When cubic Xe in Im-3m ([001], [110] shear strain component = +2.4%) is calculated with DFT-LDA, the strain energy is 0.552 meV atom⁻¹ and the τ_shear is 0.148 GPa.
When monoclinic CoCuP2O7 in C2 (under an applied pressure of 16 GPa) is calculated with PBEsol+SOC (remark: doubtful: the run may have ended in a false, metastable or unconverged electronic or spin state), the net magnetization is 0.29 Bohr magnetons per atom.
When triclinic PbSnCd2PAs3 in P1 (+2% (001) biaxial strain) is calculated with r2SCAN meta-GGA, the strain energy is 4.378 meV atom⁻¹ and the mean biaxial stress (tension positive) is 1.262 GPa.
We ran r2SCAN meta-GGA on monoclinic Hg2Mg2Se3S in Pm and found that its V/N is 26.9 Å^3/atom.